At the r2SCAN+rVV10 level, tetragonal BaBiS2F in P4/nmm shows a V/N of 24.4 Å³ per atom.